## AlN(10-10) with one NH2 adsorbed at each top-layer Al site and one H at each top-layer N site, surface N atom (bonded to 2 H and Al, and to Al of the adsorbate; 0.1 Å above the adsorbate-free surface's top heavy atom; one of 2 alike) beside intact adsorbed AlCl3, coverage 1.08 × 10¹⁴ cm⁻²
r2SCAN on r2SCAN+rVV10 geometries results
atoms-in-molecules (AIM) charge on N in the ground state: -1.66 e
q_Bader(N) with the core hole (hole charge included): -1.46 e